Calculated properties

According to r2SCAN on r2SCAN+rVV10 geometries, a C atom (in C2H5OSb; bonded to 2 H, O and C) of the adsorbed product of the step O-H* + O-Sb(OEt)2* → (O)2Sb(OEt)* + EtOH (earlier: Sb(OEt)3 binds at O-H and loses OEt as EtOH) on amorphous SiO₂ bearing 4.1 OH groups per square nanometer (coverage 0.69 per nm²) (remark: one small patch, and a learned potential made the glass; the surface is metastable, as it has a lower form; the product may have lower forms) has a ground-state q_Bader(C) of 0.51 e.

According to r2SCAN+rVV10 on rev-vdW-DF2 geometries, an ordered monolayer of the alcohol C12H26O (R-OH → RO* + ½ H2, R = dodecyl) on (111) face of bare platinum (3.75 molecules per nm², 1 per cell) (remark: this kind of calculation missed its lab check; such changes were mostly too negative) has a change in work function after coating (Δφ) of -1.02 eV.

At the r2SCAN on HSE06 geometries level, Sn_{Hf}-Sn_{Hf} in monoclinic hafnium(IV) oxide (space group #14) (charge -1, spin 1/2, about C1 symmetry) (remark: this charge is never the stable one) shows an integrated spin density summed over all Hf sites of 0.09 electrons, an integrated spin density summed over all O sites of 0.51 electrons and an integrated spin density summed over all Sn sites of 0.40 electrons.

According to rev-vdW-DF2//r2SCAN+rVV10, the reaction Sb2(g) → Sb2* (adsorption of a growth species) on clean InAs(111)B-2×2 (1.92 nm² cell) (remark: not checked against measurements; a bond of the slab itself opens) has an adsorbate binding energy Eb (negative if bound) of -1.21 eV.

According to HSE06 on r2SCAN geometries, an O atom (bonded to 2 In and 2 Zn; 2.96 Å from the defect) at an O vacancy with one H 3.3 Å away (charge -1; as H on metal; the missing O was bonded to 3 In and 1 Zn; the metals nearest to the vacant site are In at 1.8 Å, In at 1.9 Å, In at 2.0 Å, In at 3.4 Å and In at 3.5 Å) in amorphous In-Zn-O with In:Zn = 2:1 (remark: such values missed their lab check; a learned potential made the glass; metals trap two of the electrons, and in HSE06 such forms are almost never as stable as charge +1; the sign means little, as η is near 1) has a C_Q(¹⁷O) of -2.92 MHz.

According to HISS, C on O's site in hexagonal La2O3 (space group P-3m1) (net spin 1 μB at charge -1 and 0 μB at charge -2) has a mass-weighted structural difference ΔQ = (Σ mi ΔR_i²)^½ between charge states -1 and -2 of 2.19 amu^½ Å and a max. atomic displacement, -1/-2 of 0.06 Å.

At the RPBE ΔSCF on r2SCAN+rVV10 geometries level, a C atom (in CO; bonded to O, and to 4 Cu of the surface) of reacted Mo(CO)6 (split into C5MoO5 (on Cu) and CO (on Cu)) on clean (100) surface of copper (coverage 0.99 per nm²) (remark: not checked against measurements; other products may be lower) shows a C 1s core-level shift (work function of the adsorbate-free surface added) with respect to C bound to O and Mo in gaseous molybdenum hexacarbonyl of -3.34 eV.

According to DD-r2SCAN, C_{O}-Ti_{Hf} in ordered Hf₀.₅Zr₀.₅O₂ (space group #7) (an ordered alloy, in its lowest form at each charge) (remark: not checked against measurements) has a minimum principal component of the elastic dipole tensor, charge state +2, Fermi level at the valence band maximum (positive for expansion) of -5.8 eV, an elastic dipole tensor, middle principal component, q = +2, EF at VBM, positive if the defect expands the lattice of 0.2 eV and a largest principal value of the elastic dipole tensor in charge state +2 with the Fermi level at the VBM (positive for lattice expansion) of 4.9 eV.

According to ωB97X-D3(BJ), the reactant complex of the gas-phase protolysis MoH2Cp2 + H2O2 → MoH(OOH)Cp2 + H2 (singlet) has a scissile Mo–H bond distance of 1.68 Å, a Mayer bond order of the Mo–H bond broken in the reaction of 0.83, a scissile H–O bond distance of 0.99 Å, a Mayer bond order of the H–O bond broken in the reaction of 0.91, a separation of the molybdenum and oxygen atoms between which the reaction forms a bond of 3.61 Å and a Mayer bond order (MBO) of the Mo–O bond created during the reaction of 0.00.

At the r2SCAN+rVV10 level, the reaction P=O + HCl → P(Cl)-OH of one molecule with one P=O bond in BPSG (Si₂₈B₆P₄O₇₅ model, Si:B:P = 14:3:2) (at one 1.45 Å bond picked for a low transition state and for a low product, with the attacked P bonded to 4 O, and the double bond's O to 1 P) (remark: barely checked against measurements; the glass is a bond-switching model; probably about 0.2 eV too low, to judge by coupled cluster on molecules) shows a reaction barrier measured from the free molecule and the empty glass of 0.56 eV and a reaction barrier measured from the molecule's most stable state beside the bond of 1.16 eV.

At the r2SCAN ΔSCF on r2SCAN+rVV10 geometries level, a Ta atom (in C12H29N3Ta; bonded to 3 N, and to 2 O of the surface) of the adsorbed product of the step O-H* + Ta(NtBu)(NEt2)3 → O-Ta(NtBu)(NEt2)2* + HNEt2 on amorphous Ta₂O₅ bearing 4.7 OH groups per square nanometer (coverage 0.79 per nm²) (remark: not checked against measurements; one small patch, and a learned potential made the glass; the surface is metastable, as it has a lower form; the product may have lower forms; less sure for a transition metal in a compound) shows a core-level Ta 4f7/2 binding-energy shift (relative to Ta bonded to 4 N in gaseous Ta(NtBu)(NEt2)3) of -0.49 eV, an initial-state part of the Ta 4f7/2 shift (relative to Ta bonded to 4 N in gaseous Ta(NtBu)(NEt2)3) of 0.29 eV and a final-state (screening) part of the Ta 4f7/2 shift (relative to Ta bonded to 4 N in gaseous Ta(NtBu)(NEt2)3) of -0.78 eV.

According to r2SCAN+rVV10, silicon (100) surface, initially bare with p(2×2) buckled dimers, with 3.4 × 10¹⁴ I atoms/cm² adsorbed (1.18 nm² cell) (remark: from a provisional projection) has a pre-modification mean ICOHP of the Si-Si back bonds that survive, at surface Si that becomes bonded to 1 added I of -5.59 eV and a mean ICOHP of the intact Si–Si back bonds after modification, for surface Si bonded to 1 added I of -5.22 eV.

According to LAK on r2SCAN geometries, Hg-doped InP (F-43m, 6.1×10²⁰ cm⁻³, 3.12% of In sites substituted) (periodic array of neutral dopants, at the undoped r2SCAN+rVV10 lattice, no spin-orbit coupling) (remark: not checked against measurements) has an energy shift upon doping of the lowest component of the split valence band maximum of -0.553 eV, a spectral weight of the lowest VBM-derived level of 8 %, a shift caused by doping in the second lowest of the levels split from the top of the valence band of 0.130 eV and a spectral weight carried by the second-lowest component of the split valence band maximum of 91 %.

At the LC-ωPBE-D3(BJ)/SMD//B3LYP-D4 level, the aqueous cleavage of the Si-N bond of SiF3-N(SiH3)2 (a cluster model of silicon nitride) by acetic acid (3 further explicit waters, etchant at 1 mol/L, associative path) (remark: this method missed its lab check) shows a free energy of the adduct INT4 relative to the isolated reactants at 25 °C of -1.1 kJ mol⁻¹, a G_rel(TS5), separated-reactant reference, Si–N cleavage and H transfer, 25 °C of 17.9 kJ mol⁻¹ and a G(product complex) − G(separated reactants) at 25 °C of -2.2 kJ mol⁻¹.

At the DFT-r2SCAN level, an O atom (bonded to 1 In and 3 Ga; 3.71 Å from the defect) at interstitial H (charge +1; as a hydroxyl; nearest metals Ga at 2.3 Å, Zn at 2.3 Å, Ga at 2.4 Å, Ga at 2.5 Å and In at 2.8 Å) in amorphous In-Ga-Zn oxide (In:Ga:Zn = 1:4:1) (remark: not checked against measurements; a learned potential made the glass; without the cell's charged background, about 0.2 eV higher per unit of positive charge; with the core hole its sign may differ) shows an initial-state O 1s core-level shift (CLS) from the mean O binding energy in the defect-free film of -0.10 eV and an O 1s binding energy shift without final-state effects, relative to the same atom in the absence of the defect of 0.13 eV.

According to PBEsol on HSE06 geometries, a Si vacancy with added 3 H (charge +1; 3.3 Å into the Si from the interface; nearest its centre are H at 1.1 Å, H at 1.2 Å and H at 1.2 Å) in a stack of SiO2 on Si(001) (model 3) (remark: atoms' shifts narrowly missed their lab check; one small model of the interface) has a change in initial-state Si 2p binding energy caused by the defect at one atom 2.5 Å from its centre of -0.01 eV, a change in initial-state Si 2p binding energy caused by the defect at one atom 2.6 Å from its centre of 0.00 eV, a change in initial-state Si 2p binding energy caused by the defect at one atom 2.7 Å from its centre of -0.09 eV, a change in initial-state Si 2p binding energy caused by the defect at one atom 2.8 Å from its centre of 1.11 eV, a change in initial-state Si 2p binding energy caused by the defect at one atom 3.6 Å from its centre of 0.25 eV and a change in initial-state Si 2p binding energy caused by the defect at one atom 3.8 Å from its centre of 0.47 eV.

According to G0W0@ωB97X-D3(BJ)//ωB97X-D3(BJ), gaseous InMe2(OiPr) (name: isopropoxodimethylindium) (remark: not checked against measurements) has a vertical ionization energy from occupied level 14 (counted from the HOMO, degenerate levels as one) of 23.4 eV, a vertical ionization energy from occupied level 15 (counted from the HOMO, degenerate levels as one) of 24.1 eV, a vertical ionization energy from occupied level 16 (counted from the HOMO, degenerate levels as one) of 24.2 eV, a vertical ionization energy from occupied level 17 (counted from the HOMO, degenerate levels as one) of 24.4 eV and a vertical ionization energy from occupied level 18 (counted from the HOMO, degenerate levels as one) of 29.2 eV.

According to rev-vdW-DF2, an ordered monolayer of the phosphonic acid C6H2F5O3P (R-PO(OH)2 → RPO3H* + H*, R = pentafluorophenyl, H* on a surface anion) on clean GaN(101̄0) surface (4.06 molecules per nm², 2 per cell) (remark: not checked against measurements; protons moved, so the layer isn't quite the equation's product) has a ΔE_rxn per molecule (vs uncoated surface + gas, negative if favourable) of -4.56 eV and an area-normalised energy of reaction between the uncoated substrate and the vapour (negative when exothermic) of -18.5 eV/nm².

According to rev-vdW-DF2 on r2SCAN+rVV10 geometries, the reaction As-Se + H2 → As-H + H-Se of one molecule with one As-Se bond in As₂Se₃ glass (at one 2.42 Å bond picked as typical, with the attacked As bonded to 3 Se, and the leaving Se to 2 As at an angle of 91° to the bond) (remark: barely checked against measurements; a learned potential made the glass; probably about 0.2 eV too low, to judge by coupled cluster on molecules; the attacked bond doesn't fully break) has a reaction barrier measured from the free molecule and the empty glass of 1.59 eV and a reaction barrier measured from the molecule's most stable state beside the bond of 1.49 eV.

At the r2SCAN+rVV10 level, a shorted capacitor of polar (Pca21) Hf0.5Zr0.5O2 (111) between Ir(111) electrodes (6 cation planes thick, ordered alloy, fcc Ir strained to fit the film, abrupt single-domain model, polarization counted from cubic fluorite, with 1/2 N added for each outermost cation at its top interface, polarized away from the top interface) (remark: not checked against measurements) shows an electric field in the film perpendicular to the interfaces (positive in the polarisation direction) of -3.4 MV/cm.

According to r2SCAN+rVV10, initially bare Pd(111), after adsorbing 5.1 F per nm² (0.79 nm² cell) (remark: its electronic state is in doubt; r2SCAN+rVV10's magnetism here may be an artefact) has an average net charge from Bader analysis per added F atom in the fcc hollow position, coordinated by 3 Pd of -0.63 e and an average F-Pd bond length for added F at an fcc hollow site bonded to 3 Pd of 2.227 Å.

According to DFT-r2SCAN, an unsupported Ø 0.75 nm nanowire with [001] axial orientation, made of titanium trialuminide (Al₃Ti) (space group #139) (D022 structure, 24 atoms per repeat, as Al18Ti6) (remark: not checked against measurements; partly reconstructed from the ideal cut; magnetic here, unlike the bulk, perhaps spuriously) has an E − E_bulk per atom at 0 K of 1.013 eV/atom and an excess energy normalized by the nominal surface area at 0 K of 1.94 J m-2.

According to binary-encounter-Bethe (BEB) theory on G0W0 levels//ωB97X-D3(BJ), gaseous SnH2(vinyl) (name: dihydrido(vinyl)tin) (remark: not checked against measurements) has an electron-impact ionisation rate coefficient for Maxwellian electrons at kT = 2 eV of 5.8e-16 m³/s, an electron-impact ionisation rate coefficient for Maxwellian electrons at kT = 3 eV of 3.7e-15 m³/s, an electron-impact ionisation rate coefficient for Maxwellian electrons at kT = 5 eV of 2e-14 m³/s and an electron-impact ionisation rate coefficient for Maxwellian electrons at kT = 10 eV of 8.9e-14 m³/s.

According to DD-r2SCAN + one-dimensional multiphonon theory with HSE06 coupling, the point defect Sb_{Ga} in zinc-blende gallium(III) antimonide (net spin 1 μB at charge +1 and 0 μB at charge 0) (remark: such values missed their lab check badly, and real capture can be far faster) has a σn (direct multiphonon, 300 K, q = +1) of 3.3e-14 cm².